Computed values

rhombohedral GeBi2Se2Te2 (R-3m) by SevenNet-l3i5 (machine-learned potential) (remark: doubtful: it relaxed to a cell whose proportions differ from the given one's by over 8%; without LO-TO splitting) => top optical phonon 163 cm⁻¹
orthorhombic TiTa3Mo4 (Cmm2), (010) plane strained biaxially by -0.5% by r²SCAN => lattice constant a 3.191 Å, lattice constant b 4.665 Å, lattice constant c 17.78 Å, density 12.23 g/cm³, mean distance to the nearest neighbour 2.695 Å, shortest distance from Mo to its first shell of neighbours 2.654 Å
MoReS4, atomically thin sheet, under an in-plane biaxial strain of +1.5% by GGA-PBE => work function 4.40 eV
cubic YGa3 (Pm-3m) by DFT-LDA => volume 18.0 Å³ per atom
ZnPbS2 (P4mm), at 4 GPa by rev-vdW-DF2 => volume 21.0 Å³ per atom
orthorhombic Hf2ZrTiO8 (Cmm2), -2% strain applied along the [100] axis by MS2 => hole mass (harmonic mean over directions) 1.960 m_e
rhombohedral TaZrSi2 (R-3m), +2% (0001) biaxial strain, out-of-plane dimension fixed by GGA-PBEsol => mean distance to the nearest neighbour 2.618 Å, shortest distance from Zr to its first shell of neighbours 2.695 Å, longest distance from Zr to its first shell of neighbours 2.695 Å
Ge2SiC (P3m1), -1.5% biaxial strain in the (0001) plane by RPBE => calculated band gap 0.00 eV
Nb4Te3SSe4, atomically thin sheet, uniaxial strain of +3.2% parallel to the shortest primitive vector by DFT-LDA => mean distance to the nearest neighbour 2.565 Å, height between the outermost atoms 3.521 Å, shortest distance from Se to its first shell of neighbours 2.549 Å, longest distance from Se to its first shell of neighbours 2.599 Å, transverse strain in the plane -0.501 %
In4SeS3 (P1) by PBE+D3(BJ) => bulk modulus 35 GPa
trigonal AlBAs2 (P3m1) by rev-vdW-DF2 => density of states within about 0.2 eV of the Fermi level 0.313 states/eV per atom
FeSi-type RuSi (P213) by revPBE (remark: doubtful: it includes the strain energy of another functional's geometry) => energy of formation -0.59 eV per atom [lab value: RuSi (phase not stated): formation enthalpy = -84.5 kJ/mol (298 K)]